## PbZrO2Se [P4/mmm], at a pressure of 15 GPa
DFT (PBEsol) results
remark: doubtful: the cell may not be fully relaxed
average electron effective mass: 0.11 m₀